First-principles data

Calculations on corundum-type vanadium sesquioxide (in the ferromagnetic phase) with PBE+U (remark: doubtful: it relaxed to a cell whose proportions differ from the given one's by over 8%) yield a net magnetic moment μ of 0.8 μB per atom.
With LDA, we obtain for TmAgGe [P-62m] (ε_biax = -1.5% in the (0001) plane) a net magnetic moment μ of 0.5 μB per atom.
With PBEsol, we obtain for Ru2Ni [Fm-3m] (on the lattice of Fe2Ni) a net magnetic moment μ of 0.0 μB per atom.
With PBE, we obtain for L12 Ni3Fe [Pm-3m] (ε_biax = +2% in the (001) plane) a net magnetic moment μ of 1.2 μB per atom. Experimentally, unstrained Ni3Fe (Cu3Au type, Pm-3m) has a saturation moment per atom of 1.2 μB (0 K, ordered state).